Q: What does DFT (r2SCAN) give for orthorhombic TaW2 (Fmmm, No. 69)?
A: The density is 18.44 g/cm³, the energy above competing phases is 51 meV/atom, the cohesive energy is 8.03 eV/atom and the states at Fermi level is 0.41 per eV per atom.

Q: What does DFT (r2SCAN) give for rhombohedral Y2AsBr2 (R-3m, No. 166)?
A: The density is 4.73 g/cm³, the energy above competing phases is -69 meV/atom, the cohesive energy is 4.73 eV/atom and the states at Fermi level is 0.26 per eV per atom.

Task: estimate the DFT (r2SCAN) result for monoclinic Sr3CaHf4O12 (Pm, No. 6).
Answer: density 7.48 g/cm³, energy above competing phases 8 meV/atom and cohesive energy 6.99 eV/atom

Experimentally, ZnCr2O4 (Fd-3m) has a density of 5.29 g/cm³ (298 K).
Q: What does DFT (r2SCAN) give for ZnCr2O4 (Fd-3m)?
A: The density is 5.38 g/cm³, the energy above competing phases is -57 meV/atom and the cohesive energy is 5.09 eV/atom.

Q: What does DFT (r2SCAN) give for tetragonal Ba4Bi2O (I4mm, No. 107)?
A: The density is 6.16 g/cm³, the energy above competing phases is -62 meV/atom and the cohesive energy is 3.92 eV/atom.

Q: What does DFT (r2SCAN) give for tetragonal BaCrN2 (P4/nmm, No. 129)?
A: The density is 6.01 g/cm³, the energy above competing phases is 211 meV/atom, the cohesive energy is 4.56 eV/atom and the states at Fermi level is 0.41 per eV per atom.

Q: What does DFT (r2SCAN) give for rhombohedral KZn4P3 (R-3m, No. 166)?
A: The density is 4.10 g/cm³, the energy above competing phases is -8 meV/atom and the cohesive energy is 2.52 eV/atom.

Q: What does DFT (r2SCAN) give for LiAlTe2 (I-42d)?
A: The density is 3.98 g/cm³, the energy above competing phases is -57 meV/atom and the cohesive energy is 3.28 eV/atom.

Experimentally, YF3 (Pnma) has a cohesive energy of 6.14 eV per atom (heats of formation). Experimentally, YF3 (orthorhombic YF3 type, Pnma) has a density of 5.069 g/cm³ (X-ray density, X-ray diffraction).
Task: estimate the DFT (r2SCAN) result for trigonal yttrium fluoride (YF3) (P-3c1, No. 165).
Answer: density 5.28 g/cm³, energy above competing phases 27 meV/atom and cohesive energy 6.15 eV/atom

Q: What does DFT (r2SCAN) give for Ga3AlP4 (P-43m)?
A: The density is 3.67 g/cm³, the energy above competing phases is 3 meV/atom and the cohesive energy is 3.78 eV/atom.

Task: estimate the DFT (r2SCAN) result for LiAg2In4 (P4/mmm).
Answer: density 7.50 g/cm³, energy above competing phases 11 meV/atom, cohesive energy 2.56 eV/atom and states at Fermi level 0.30 per eV per atom

Q: What does DFT (r2SCAN) give for orthorhombic W5Al (Cmmm, No. 65)?
A: The density is 16.68 g/cm³, the energy above competing phases is 96 meV/atom, the cohesive energy is 7.20 eV/atom and the states at Fermi level is 0.42 per eV per atom.

Task: estimate the DFT (PBEsol) result for cubic MgNi3B (Pm-3m, No. 221).
Answer: density 6.30 g/cm³, energy above competing phases 80 meV/atom and states at Fermi level 0.92 per eV per atom

Task: estimate the DFT (r2SCAN) result for Ca10Al6Ge9 (R-3m).
Answer: density 3.46 g/cm³, energy above competing phases -2 meV/atom and cohesive energy 3.73 eV/atom

Q: What does DFT (r2SCAN) give for orthorhombic LaAuO3 (Pbcm, No. 57)?
A: The density is 8.43 g/cm³, the energy above competing phases is -58 meV/atom and the cohesive energy is 5.27 eV/atom.

Task: estimate the DFT (r2SCAN) result for orthorhombic Sc4Sb3Se (Cmmm, No. 65).
Answer: density 5.35 g/cm³, energy above competing phases 15 meV/atom, cohesive energy 4.58 eV/atom and states at Fermi level 0.29 per eV per atom

Task: estimate the DFT (r2SCAN) result for monoclinic ordered GeSe0.5S0.5 (P21/m, No. 11).
Answer: density 4.59 g/cm³, energy above competing phases 84 meV/atom and cohesive energy 3.50 eV/atom

Task: estimate the r2SCAN+U result for PtTiO3 (P-1).
Answer: density 8.01 g/cm³ and energy above competing phases 214 meV/atom

Q: What does DFT (r2SCAN) give for monoclinic Cu2CdSiSe3S (Cm, No. 8)?
A: The density is 5.18 g/cm³, the energy above competing phases is 7 meV/atom and the cohesive energy is 3.52 eV/atom.

Task: estimate the DFT (r2SCAN) result for orthorhombic Ti6Re5Sn (Immm, No. 71).
Answer: density 11.92 g/cm³, energy above competing phases 17 meV/atom, cohesive energy 6.20 eV/atom and states at Fermi level 0.76 per eV per atom

Task: estimate the DFT (r2SCAN) result for K5Na3Ta5Nb3O24 (P1).
Answer: density 6.02 g/cm³, energy above competing phases 12 meV/atom and cohesive energy 6.22 eV/atom

Task: estimate the DFT (r2SCAN) result for tetragonal Nb4CoSi (P4/mcc, No. 124).
Answer: density 7.97 g/cm³, energy above competing phases 25 meV/atom, cohesive energy 6.20 eV/atom and states at Fermi level 0.87 per eV per atom

Task: estimate the DFT (r2SCAN) result for monoclinic Hf2ZrO (Cc, No. 9).
Answer: density 11.10 g/cm³, energy above competing phases 1 meV/atom and states at Fermi level 0.27 per eV per atom

Task: estimate the DFT (r2SCAN) result for tetragonal Ta5W3 (P4/mmm, No. 123).
Answer: density 17.67 g/cm³, energy above competing phases 2 meV/atom, cohesive energy 8.04 eV/atom and states at Fermi level 0.86 per eV per atom

Task: estimate the DFT (r2SCAN) result for cubic ordered Mg0.75Cd0.25O (Pm-3m, No. 221).
Answer: density 4.89 g/cm³, energy above competing phases 137 meV/atom and cohesive energy 4.60 eV/atom

Task: estimate the r2SCAN+rVV10 result for orthorhombic Ba2YInTe5 (Cmc21, No. 36).
Answer: density 5.68 g/cm³, energy above competing phases -10 meV/atom and cohesive energy 4.23 eV/atom

Task: estimate the DFT (r2SCAN) result for CaPtSi3 (I4mm).
Answer: density 6.04 g/cm³, energy above competing phases 14 meV/atom, cohesive energy 5.03 eV/atom and states at Fermi level 0.27 per eV per atom

Q: What does DFT (r2SCAN) give for monoclinic tristrontium aluminate (Sr3Al2O6) (Cm, No. 8)?
A: The density is 3.69 g/cm³, the energy above competing phases is 83 meV/atom and the cohesive energy is 5.82 eV/atom.

Task: estimate the DFT (r2SCAN) result for Ruddlesden-Popper SrSm2Al2O7.
Answer: density 6.71 g/cm³ and energy above competing phases -19 meV/atom

Task: estimate the DFT (r2SCAN) result for Ba5Bi2O2 (Ima2).
Answer: density 5.81 g/cm³, energy above competing phases 29 meV/atom and cohesive energy 4.17 eV/atom

Task: estimate the DFT (r2SCAN) result for tetragonal LaRu2P2 (I4/mmm, No. 139).
Answer: density 7.52 g/cm³, energy above competing phases -86 meV/atom, cohesive energy 5.81 eV/atom and states at Fermi level 0.55 per eV per atom

Q: What does optB86b-vdW give for PdSn4 (Ccce)?
A: The density is 7.98 g/cm³, the energy above competing phases is -10 meV/atom and the states at Fermi level is 0.35 per eV per atom.